DFT results

| Compound | System | Method | Remark | Result |
|---|---|---|---|---|
| non-crystalline AlN | one He atom, at one cell's bottleneck, in a ring of 5 Al and 5 N atoms, centred 1.12 Å from the nearest atom of the undisturbed glass, closest contact He to N 2.02 Å | transition-state theory on r2SCAN+rVV10 | not checked against measurements; a learned potential made the glass; bonds of the glass change; uncertain by an order of magnitude or more; a real film may be far more permeable | log10 P at 25 °C for that cell (dilute-gas permeability P in mol/(m·s·Pa)) -58.7; log10 P at 200 °C for that cell (dilute-gas permeability P in mol/(m·s·Pa)) -41.9; log10 P at 400 °C for that cell (dilute-gas permeability P in mol/(m·s·Pa)) -33.4 |
| hydrogen-free a-SiOC containing 9 at.% carbon (Si42C10O64 cell) | one HCl molecule | transition-state theory on PBE0-D3(BJ) on r2SCAN+rVV10 geometries | not checked against measurements; the glass is a bond-switching model; for the intact gas, which may also react with the glass; uncertain by an order of magnitude or more; a real film may be far more permeable; in some cells the top is approximate, as no saddle converged | log₁₀[P/(mol m⁻¹ s⁻¹ Pa⁻¹)] for the dilute gas at 200 °C, 5-cell median -23.2; log₁₀[P/(mol m⁻¹ s⁻¹ Pa⁻¹)] for the dilute gas at 400 °C, 5-cell median -21.0; log₁₀[P/(mol m⁻¹ s⁻¹ Pa⁻¹)] for the dilute gas at 900 °C, 5-cell median -18.7 |
| SiOCN glass (H atomic fraction 11%, model stoichiometry Si40O40N18C10H14) | one CH4 molecule, at one cell's bottleneck, in a ring of 7 Si, 2 N and 5 O atoms, centred 1.83 Å from the nearest atom of the undisturbed glass, closest contact H to O 1.96 Å | transition-state theory on r2SCAN+rVV10 | not checked against measurements; the glass is a bond-switching model; uncertain by an order of magnitude or more; a real film may be far more permeable | log10 P at 200 °C for that cell (dilute-gas permeability P in mol/(m·s·Pa)) -49.1; log10 P at 400 °C for that cell (dilute-gas permeability P in mol/(m·s·Pa)) -39.2 |
| amorphous sp²-bonded BN | one NH3 molecule | transition-state theory on r2SCAN on r2SCAN+rVV10 geometries | not checked against measurements; the glass is a bond-switching model; may hold only below about 10^-11 Pa; for the intact gas, which may also react with the glass; uncertain by an order of magnitude or more; a real film may be far more permeable; in some cells a lower path may be missing, or the barrier is only a lower bound for its path, or one of the path's saddles is unconfirmed, so the barrier may be too low | log₁₀[P/(mol m⁻¹ s⁻¹ Pa⁻¹)] for the dilute gas at 25 °C, 5-cell median -63.7 |
| hydrogenated amorphous silicon carbonitride (SiCN:H) with 39% H (modelled as Si36N22C28H54) | one NO molecule | transition-state theory on PBE0-D3(BJ) on r2SCAN+rVV10 geometries | not checked against measurements; the glass is a bond-switching model; the search can miss sites where the gas takes an electron or reacts; uncertain by an order of magnitude or more; a real film may be far more permeable; in some cells the barrier is only a lower bound for its path, or the top is approximate, as no saddle converged | log₁₀[P/(mol m⁻¹ s⁻¹ Pa⁻¹)] for the dilute gas at 25 °C, 5-cell median -20.3; log₁₀[P/(mol m⁻¹ s⁻¹ Pa⁻¹)] for the dilute gas at 200 °C, 5-cell median -18.4; log₁₀[P/(mol m⁻¹ s⁻¹ Pa⁻¹)] for the dilute gas at 400 °C, 5-cell median -17.4 |
| SiBCN glass (H atomic fraction 8%, model stoichiometry Si28B24N54C8H10) | one Ne atom, at one cell's bottleneck, in a ring of 4 Si, 3 B and 7 N atoms, centred 1.85 Å from the nearest atom of the undisturbed glass, closest contact Ne to N 2.25 Å | transition-state theory on r2SCAN+rVV10 | not checked against measurements; the glass is a bond-switching model; uncertain by an order of magnitude or more; a real film may be far more permeable | log10 P at 25 °C for that cell (dilute-gas permeability P in mol/(m·s·Pa)) -41.3; log10 P at 200 °C for that cell (dilute-gas permeability P in mol/(m·s·Pa)) -31.3; log10 P at 400 °C for that cell (dilute-gas permeability P in mol/(m·s·Pa)) -26.2 |
| non-crystalline HfAl2O5 | one H2O molecule | transition-state theory on rev-vdW-DF2 on r2SCAN+rVV10 geometries | not checked against measurements; a learned potential made the glass; for the intact gas, which may also react with the glass; may be too low, as a cell with no path isn't counted; uncertain by an order of magnitude or more; a real film may be far more permeable; in some cells the gas reacts beyond the saddle | log₁₀[P/(mol m⁻¹ s⁻¹ Pa⁻¹)] for the dilute gas at 200 °C, 2-cell median -36.9; log₁₀[P/(mol m⁻¹ s⁻¹ Pa⁻¹)] for the dilute gas at 400 °C, 2-cell median -30.8 |
| a-SiO2 (1 OH per 6 Si, Si36O75H6 supercell) | one Ne atom, at one cell's bottleneck, in a ring of 7 Si and 7 O atoms, centred 2.15 Å from the nearest atom of the undisturbed glass, closest contact Ne to O 2.52 Å | transition-state theory on r2SCAN+rVV10 | not checked against measurements; the glass is a bond-switching model; uncertain by an order of magnitude or more; a real film may be far more permeable | log10 P at 25 °C for that cell (dilute-gas permeability P in mol/(m·s·Pa)) -17.3; log10 P at 200 °C for that cell (dilute-gas permeability P in mol/(m·s·Pa)) -16.0; log10 P at 400 °C for that cell (dilute-gas permeability P in mol/(m·s·Pa)) -15.2 |
| amorphous H12Si108 (a-Si:H, 10 at.% H) | one Ne atom, at one cell's bottleneck, in a ring of 16 Si atoms, centred 1.38 Å from the nearest atom of the undisturbed glass, closest contact Ne to H 2.00 Å | transition-state theory on r2SCAN+rVV10 | not checked against measurements; a learned potential made the glass; uncertain by an order of magnitude or more; a real film may be far more permeable | log10 P at 25 °C for that cell (dilute-gas permeability P in mol/(m·s·Pa)) -30.0; log10 P at 200 °C for that cell (dilute-gas permeability P in mol/(m·s·Pa)) -24.0; log10 P at 400 °C for that cell (dilute-gas permeability P in mol/(m·s·Pa)) -21.0 |
| non-crystalline HfSiO4 | one triplet O2 molecule | transition-state theory on rev-vdW-DF2 on r2SCAN+rVV10 geometries | not checked against measurements; a learned potential made the glass; the search can miss sites where the gas takes an electron or reacts; uncertain by an order of magnitude or more; a real film may be far more permeable; in some cells the energy may include a settling of the glass | log₁₀[P/(mol m⁻¹ s⁻¹ Pa⁻¹)] for the dilute gas at 25 °C, 5-cell median -41.7; log₁₀[P/(mol m⁻¹ s⁻¹ Pa⁻¹)] for the dilute gas at 200 °C, 5-cell median -32.0; log₁₀[P/(mol m⁻¹ s⁻¹ Pa⁻¹)] for the dilute gas at 400 °C, 5-cell median -27.0; log₁₀[P/(mol m⁻¹ s⁻¹ Pa⁻¹)] for the dilute gas at 900 °C, 5-cell median -21.8 |
| Si32C16O48H32 supercell representing OSG (SiCOH) with one CH2 bridge per three oxygen bridges | one HCl molecule, at one cell's bottleneck, centred 2.03 Å from the nearest atom of the undisturbed glass, closest contact H to O 1.89 Å | transition-state theory on r2SCAN+rVV10 | not checked against measurements; the glass is a bond-switching model; may hold only below about 10^4 Pa; what the saddle joins is unconfirmed; the barrier is only a lower bound for its path; uncertain by an order of magnitude or more; a real film may be far more permeable | log10 P at 25 °C for that cell (dilute-gas permeability P in mol/(m·s·Pa)) -19.7 |
| non-crystalline TiO2 | one He atom, at one cell's bottleneck, centred 1.77 Å from the nearest atom of the undisturbed glass, closest contact He to O 2.03 Å | transition-state theory on r2SCAN+rVV10 | not checked against measurements; a learned potential made the glass; what the saddle joins is unconfirmed; the barrier is only a lower bound for its path; uncertain by an order of magnitude or more; a real film may be far more permeable | log10 P at 25 °C for that cell (dilute-gas permeability P in mol/(m·s·Pa)) -35.6; log10 P at 200 °C for that cell (dilute-gas permeability P in mol/(m·s·Pa)) -27.4; log10 P at 400 °C for that cell (dilute-gas permeability P in mol/(m·s·Pa)) -23.3 |
| non-crystalline Si2N2O | one Ne atom | transition-state theory on r2SCAN+rVV10 | not checked against measurements; a learned potential made the glass; uncertain by an order of magnitude or more; a real film may be far more permeable | log₁₀[P/(mol m⁻¹ s⁻¹ Pa⁻¹)] for the dilute gas at 25 °C, 5-cell median -43.8; log₁₀[P/(mol m⁻¹ s⁻¹ Pa⁻¹)] for the dilute gas at 200 °C, 5-cell median -32.9; log₁₀[P/(mol m⁻¹ s⁻¹ Pa⁻¹)] for the dilute gas at 400 °C, 5-cell median -27.3; log₁₀[P/(mol m⁻¹ s⁻¹ Pa⁻¹)] for the dilute gas at 900 °C, 5-cell median -21.7 |
| amorphous SiCN:H with a hydrogen content of 21 at.% (simulation cell Si46N32C26H28) | one H2O molecule, at one cell's bottleneck, in a ring of 11 Si, 5 C and 6 N atoms, centred 1.71 Å from the nearest atom of the undisturbed glass, closest contact H to H 1.60 Å | transition-state theory on r2SCAN+rVV10 | not checked against measurements; the glass is a bond-switching model; may hold only below about 10^1 Pa; for the intact gas, which may also react with the glass; uncertain by an order of magnitude or more; a real film may be far more permeable | log10 P at 25 °C for that cell (dilute-gas permeability P in mol/(m·s·Pa)) -16.0 |
| densified amorphous SiO2 | one HF molecule, at one cell's bottleneck, in a ring of 10 Si and 10 O atoms, centred 2.1 Å from the nearest atom of the undisturbed glass, closest contact H to O 1.61 Å | transition-state theory on r2SCAN+rVV10 | not checked against measurements; the glass is a bond-switching model; uncertain by an order of magnitude or more; a real film may be far more permeable | log10 P at 200 °C for that cell (dilute-gas permeability P in mol/(m·s·Pa)) -18.4; log10 P at 400 °C for that cell (dilute-gas permeability P in mol/(m·s·Pa)) -17.4; log10 P at 900 °C for that cell (dilute-gas permeability P in mol/(m·s·Pa)) -16.4 |
| porous organosilicate glass (SiCOH) with a CH3:Si ratio of 2:3 (Si27C18O45H54 model) | one H2O molecule, at one cell's bottleneck, centred 2.4 Å from the nearest atom of the undisturbed glass, closest contact H to H 2.32 Å | transition-state theory on r2SCAN+rVV10 | this method missed its lab check on average over such films; the glass is a bond-switching model; one of the path's saddles is unconfirmed, so the barrier may be too low; a lower path may be missing; uncertain by an order of magnitude or more; a real film may be far more permeable | log10 P at 200 °C for that cell (dilute-gas permeability P in mol/(m·s·Pa)) -11.8; log10 P at 400 °C for that cell (dilute-gas permeability P in mol/(m·s·Pa)) -12.1 |
| non-crystalline Si4O5N2 | one Cl2 molecule | transition-state theory on PBE0-D3(BJ) on r2SCAN+rVV10 geometries | not checked against measurements; a learned potential made the glass; for the intact gas, which may also react with the glass; uncertain by an order of magnitude or more; a real film may be far more permeable | log₁₀[P/(mol m⁻¹ s⁻¹ Pa⁻¹)] for the dilute gas at 25 °C, 5-cell median -60.9; log₁₀[P/(mol m⁻¹ s⁻¹ Pa⁻¹)] for the dilute gas at 200 °C, 5-cell median -44.5; log₁₀[P/(mol m⁻¹ s⁻¹ Pa⁻¹)] for the dilute gas at 400 °C, 5-cell median -36.1; log₁₀[P/(mol m⁻¹ s⁻¹ Pa⁻¹)] for the dilute gas at 900 °C, 5-cell median -27.6 |
| amorphous Si3N4 | one Kr atom | transition-state theory on r2SCAN+rVV10 | not checked against measurements; a learned potential made the glass; uncertain by an order of magnitude or more; a real film may be far more permeable; in some cells a lower path may be missing | log₁₀[P/(mol m⁻¹ s⁻¹ Pa⁻¹)] for the dilute gas at 25 °C, 5-cell median -167.6; log₁₀[P/(mol m⁻¹ s⁻¹ Pa⁻¹)] for the dilute gas at 200 °C, 5-cell median -111.1; log₁₀[P/(mol m⁻¹ s⁻¹ Pa⁻¹)] for the dilute gas at 400 °C, 5-cell median -82.5; log₁₀[P/(mol m⁻¹ s⁻¹ Pa⁻¹)] for the dilute gas at 900 °C, 5-cell median -53.7 |
| hydrogenated amorphous carbon (a-C:H) with 36% H (modelled as C96H54) | one H2O molecule, at one cell's bottleneck, in a ring of 26 C atoms, centred 1.39 Å from the nearest atom of the undisturbed glass, closest contact H to H 1.83 Å | transition-state theory on r2SCAN+rVV10 | not checked against measurements; the glass is a bond-switching model; for the intact gas, which may also react with the glass; uncertain by an order of magnitude or more; a real film may be far more permeable | log10 P at 200 °C for that cell (dilute-gas permeability P in mol/(m·s·Pa)) -32.9; log10 P at 400 °C for that cell (dilute-gas permeability P in mol/(m·s·Pa)) -27.7 |
| borophosphosilicate glass with three B and two P to 14 Si (modelled as Si28B6P4O75) | one N2 molecule, at one cell's bottleneck, in a ring of 7 Si, 1 B, 3 P and 11 O atoms, centred 2.39 Å from the nearest atom of the undisturbed glass, closest contact N to O 2.58 Å | transition-state theory on r2SCAN+rVV10 | not checked against measurements; the glass is a bond-switching model; uncertain by an order of magnitude or more; a real film may be far more permeable | log10 P at 25 °C for that cell (dilute-gas permeability P in mol/(m·s·Pa)) -23.7; log10 P at 200 °C for that cell (dilute-gas permeability P in mol/(m·s·Pa)) -20.4; log10 P at 400 °C for that cell (dilute-gas permeability P in mol/(m·s·Pa)) -18.6; log10 P at 900 °C for that cell (dilute-gas permeability P in mol/(m·s·Pa)) -16.7 |
| hydrogenated amorphous silicon carbide (SiC:H) with 42% H (modelled as Si40C44H60) | one H2O molecule, at one cell's bottleneck, centred 1.4 Å from the nearest atom of the undisturbed glass, closest contact H to H 1.45 Å | transition-state theory on r2SCAN+rVV10 | not checked against measurements; the glass is a bond-switching model; may hold only below about 10^5 Pa; uncertain by an order of magnitude or more; a real film may be far more permeable | log10 P at 25 °C for that cell (dilute-gas permeability P in mol/(m·s·Pa)) -22.8 |
| non-crystalline Nb2O5 | one H2 molecule, at one cell's bottleneck, in a ring of 6 Nb and 6 O atoms, centred 2.01 Å from the nearest atom of the undisturbed glass, closest contact H to O 2.27 Å | transition-state theory on r2SCAN+rVV10 | not checked against measurements; a learned potential made the glass; bonds of the glass change; uncertain by an order of magnitude or more; a real film may be far more permeable | log10 P at 25 °C for that cell (dilute-gas permeability P in mol/(m·s·Pa)) -17.2; log10 P at 200 °C for that cell (dilute-gas permeability P in mol/(m·s·Pa)) -15.6; log10 P at 400 °C for that cell (dilute-gas permeability P in mol/(m·s·Pa)) -14.7 |
| Si-rich hydrogenated amorphous silicon nitride (a-SiN:H, 13 at.% H, Si52N56H16 supercell) | one H2O molecule | transition-state theory on r2SCAN+rVV10 | not checked against measurements; the glass is a bond-switching model; may hold only below about 10^4 Pa; for the intact gas, which may also react with the glass; may be too low, as a cell with no path isn't counted; uncertain by an order of magnitude or more; a real film may be far more permeable | log10 of the permeability in mol/(m s Pa) (dilute gas, 25 °C, median from one cell) -88.0 |
| 7 at.% F-doped silica glass (SiOF) modeled as Si36F8O68 | one Ar atom | transition-state theory on PBE0-D3(BJ) on r2SCAN+rVV10 geometries | not checked against measurements; the glass is a bond-switching model; uncertain by an order of magnitude or more; a real film may be far more permeable | log₁₀[P/(mol m⁻¹ s⁻¹ Pa⁻¹)] for the dilute gas at 200 °C, 5-cell median -22.3; log₁₀[P/(mol m⁻¹ s⁻¹ Pa⁻¹)] for the dilute gas at 400 °C, 5-cell median -19.8; log₁₀[P/(mol m⁻¹ s⁻¹ Pa⁻¹)] for the dilute gas at 900 °C, 5-cell median -17.3 |